Calculated properties

Compound, Symmetry, Case, Method, Remark, Result
monoclinic hafnium oxide, -, "Co interstitial, net spin 0 μB at charge -1 and 1 μB at charge -2", DD-r²SCAN, one charge is never the lowest (negative U); such values missed their lab check, "vertical defect-to-conduction-band transition energy, initial charge -2 2.60 eV"
β-silicon nitride, P63/m, "Ge replacing N, on the N site with 3 Si neighbours at a mean 1.74 Å, net spin 1 μB at charge -2 and 0 μB at charge -3", HISS, it has rearranged away from the named sites; one charge is never the lowest (negative U); such values missed their lab check, "vertical defect-to-conduction-band transition energy, initial charge -3 2.66 eV; vertical emission energy for radiative capture of a hole by the defect in charge state -3 3.97 eV"
InGaZnO4 (IGZO), P2/m, "Pt replacing Ga, with its cations ordered, net spin 1 μB at charge 0 and 0 μB at charge -1", HSE06 hybrid DFT, such energies were too low in their lab check, "vertical defect-to-conduction-band transition energy, initial charge -1 1.82 eV; vertical emission energy for radiative capture of a hole by the defect in charge state -1 1.20 eV"
HfZrO4 (HZO), Pc, "Ga replacing Hf, net spin 0 μB at charge -1 and 1 μB at charge -2", r2SCAN meta-GGA, one charge is never the lowest (negative U); one charge would lose its carrier to a band; such energies were too low in their lab check, "vertical defect-to-conduction-band transition energy, initial charge -2 1.00 eV"